Computed values

Within DFT-PBEsol, orthorhombic CoPd₃Si₈ (Cmmm) is found to have a D(E) averaged from about 0.4 eV below to about 0.4 eV above EF of 0.252 states/eV per atom.